Computed values

We ran r2SCAN+rVV10 on a (101)-oriented Zr2N surface (#141) (8.1 Å slab) and found that its vacuum work function is 3.15 eV.

We ran PET-OMat-S+D3(BJ) (machine-learned potential) on Bi substituting for Pb in pyrite-type PbO2 (Pa-3) (1 in 16) and found that its substitution energy is -0.73 eV.

When In3Se4 (#166) is calculated with HISS, the N(E) within ~0.2 eV of E_F is 0.135 states/eV per atom.

We ran HSE06 on Fr4SbAs5 (#8) and found that its E_f is -0.43 eV atom⁻¹.

We ran PBEsol on a Re substitutional on Cu in stannite copper zinc germanium selenide (1 out of 8) (remark: doubtful: the moment doesn't fit the electron count, so bands are partly filled on this k-mesh) and found that its total spin magnetic moment of the cell is 0.719 μB and its max. atomic spin moment m_s is 0.296 μB.

We ran CAM-B3LYP+SOC on Ga8Al4As2BiSb9 (#8) (dopants far apart) and found that its theoretical largest energy gap near the Fermi level is 1.829 eV and its theoretical energy separation between the highest filled and lowest empty states is 1.829 eV.

When an atomically thin sheet of Cu2MoSe4 (#111) (thickness of 2 layers) is calculated with HSE06, the theoretical E_g (direct) is 1.837 eV.

When an Al substitutional on Pt in Ca3Pt2Ga4 (#12) (1 out of 6) is calculated with PBEsol, the substitution energy is 1.49 eV.